First-principles data

According to HSEsol, a nitrogen-on-oxygen substitution (site 1 of 4) in monoclinic CuZnP2O7 (C2) (on 1 of 28 sublattice sites) has a computed gap between the highest occupied and lowest unoccupied levels of 1.941 eV, a net spin magnetic moment per cell of 5 μB and a largest atomic spin magnetic moment of 0.811 μB.